Computed values

Q: What does r2SCAN give for GaAu5Mg2 [Pbam]?
A: The D(EF) with spin-orbit interaction is 0.26 per eV per atom.

Task: estimate the r2SCAN result for SnIn4Au3Ba2 [P-4m2].
Answer: D(EF) with spin-orbit interaction 0.48 per eV per atom

Task: estimate the r2SCAN result for RbPtPb2 [Cmcm].
Answer: D(EF) with spin-orbit interaction 0.38 per eV per atom

Task: estimate the r2SCAN+rVV10 result for Bi3Hf4Te [Pmmn].
Answer: D(EF) with spin-orbit interaction 0.38 per eV per atom

Q: What does r2SCAN give for CaLa2Rh4Sb3 [P-4m2]?
A: The D(EF) with spin-orbit interaction is 0.52 per eV per atom.

Q: What does r2SCAN give for SnPd2Mg6 [Immm]?
A: The D(EF) with spin-orbit interaction is 0.37 per eV per atom.

Q: What does r2SCAN give for BiPd2Sb [Pbcm]?
A: The D(EF) with spin-orbit interaction is 0.41 per eV per atom.

Task: estimate the r2SCAN result for InPdHfMg [F-43m].
Answer: D(EF) with spin-orbit interaction 0.38 per eV per atom

Task: estimate the r2SCAN result for NpAuN [P4/nmm].
Answer: D(EF) with spin-orbit interaction 0.46 per eV per atom

Q: What does r2SCAN give for Au2CuSc3 [P4/mmm]?
A: The D(EF) with spin-orbit interaction is 0.64 per eV per atom.

Q: What does r2SCAN give for ordered YTe0.25S0.75 [P63/mmc]?
A: The D(EF) with spin-orbit interaction is 0.33 per eV per atom.

Task: estimate the r2SCAN result for LaPtAl4Ge2 [R-3m].
Answer: D(EF) with spin-orbit interaction 0.19 per eV per atom

Task: estimate the r2SCAN result for Au2MgCa [R-3m].
Answer: D(EF) with spin-orbit interaction 0.44 per eV per atom

Task: estimate the r2SCAN result for IrY5S4 [I4/mmm].
Answer: D(EF) with spin-orbit interaction 0.46 per eV per atom and cohesive energy Ec including the spin-orbit interaction 5.80 eV atom⁻¹

Q: What does r2SCAN give for Sn3ZnSr2 [Pmm2]?
A: The D(EF) with spin-orbit interaction is 0.39 per eV per atom.

Task: estimate the r2SCAN result for AuCu8Ni2 [C2/m].
Answer: D(EF) with spin-orbit interaction 0.43 per eV per atom